Calculated properties

gaseous [InF3]2, name: indium trifluoride dimer; ωB97X-D3(BJ); In–In interatomic distance: 3.265 angstrom; minimum In-F distance: 1.916 angstrom